First-principles data

Q: What does DFT (r2SCAN) give for SrRuO3 [P21/m]?
A: The mean Bader effective charge QB of Sr is 1.61 e, the mean Bader effective charge QB of Ru is 1.74 e and the mean Bader effective charge QB of O is -1.12 e.